Computed values

With DFT (r2SCAN), we obtain for C substituting for O, with H added, near the a-Al₂O₃/a-InGaZnO₄ interface (distance from interface 2 into the amorphous InGaZnO₄: 0.1 Å) (remark: one site in one model; one charge is only metastable; the defect moves or rebonds away from this site; an unsure charge correction; its depth differs with its charge; the same calculation in HSE06 missed its lab check) a defect level (+3/+2) above EV of a-InGaZnO₄ of 2.85 eV.
With PBEsol on HSE06 geometries, we obtain for interstitial H (charge -1; 0.9 Å into the Si from the interface; nearest its centre are H at 0.0 Å, Si at 1.5 Å and O at 2.4 Å) in a stack of Al₂O₃-on-silicon system with (001) substrate orientation (remark: atoms' shifts narrowly missed their lab check; one small model of the interface) an initial-state ΔBE(Si 2p) due to the defect (single atom, lower ΔBE of 2 site types 2.9 Å from defect center) of -0.44 eV, a defect-induced ΔEB(Si 2p) (initial state, one atom 2.9 Å from the defect center, higher of 2 distinct values there) of -0.29 eV, an initial-state ΔBE(Si 2p) due to the defect (single atom, lower ΔBE of 2 site types 3.0 Å from defect center) of -0.26 eV, a defect-induced ΔEB(Si 2p) (initial state, one atom 3.0 Å from the defect center, higher of 2 distinct values there) of -0.20 eV, a defect-induced initial-state Si 2p CLS of a single atom at 3.2 Å from the centre of the defect of -0.06 eV and a defect-induced initial-state Si 2p CLS of a single atom at 3.5 Å from the centre of the defect of -0.18 eV.